At the r²SCAN+rVV10 level, a t-Hf0.5Zr0.5O2 (100) slab in vacuum (P42/nmc, 8 cation layers) (indexed with a = 3.6 Å, b = 3.6 Å, c = 5.2 Å, alternating Hf/Zr layers, coverage of 1 NH3 per 37 Å² surface cell on each side) (remark: not checked against measurements; it may have no barrier to the lower form; only metastable) shows an average bond length d_avg between surface NH2 and its 1 coordinating cation of 2.10 Å, an average Bader charge per surface NH2 with 1 cation neighbor of -0.61 e, a mean bond distance from surface O to its 3 nearest-neighbor cations of 2.10 Å, an average net atomic charge (Bader) of surface oxygen with 3 cation neighbors of -1.31 e, an average bond length of surface OH bridging 2 metal atoms of 2.20 Å and an average q_Bader of surface OH bound to 2 cations of -0.73 e.
At the r²SCAN level, Pt_i at the undissociated 60° dislocation core in cubic Si (Fd-3m) (Burgers vector 1/2⟨110⟩, line along ⟨110⟩, glide plane (111), core structure: glide set, with a 5/7 ring and its core atoms paired along the line, one defect per 15.4 Å of line) (remark: this method missed its lab check; the clean dislocation would itself be charged) shows a binding energy to the dislocation in charge state 0 (positive = attractive) of 1.46 eV.
According to PBE0-D3(BJ)//ωB97X-D3(BJ), the gas-phase dissociation Sb(SiMe3)Cl2 → SbCl2 + SiMe3 (remark: not checked against measurements) has a 0 K bond dissociation energy of 2.53 eV.
According to HSE06, Mo substituting for Al (Mo_{Al}) in AlN (charge 0, spin 1/2, about Cs symmetry, nucleus: Al with 4 N at 1.87 to 1.91 Å, 3.3 Å from the atom with the most spin, mean of 2 alike) (remark: the ground state is unsure) has a ∫(ρ↑ − ρ↓) dV over the atom's Voronoi cell of 0.003 electrons, a s-orbital spin population in the atom's PAW sphere of 0.001 electrons and a p-projected spin magnetization within the atom's PAW sphere of 0.002 electrons.